Computed values

* orthorhombic tantalum hemicarbide (Pnnm, No. 58): PBE shear modulus μ 142 GPa, modulus of elasticity 361 GPa
* tetragonal magnesium manganese selenide Mg3MnSe4 (P-4m2, No. 115): r²SCAN+rVV10 shear modulus μ 16 GPa, modulus of elasticity 45 GPa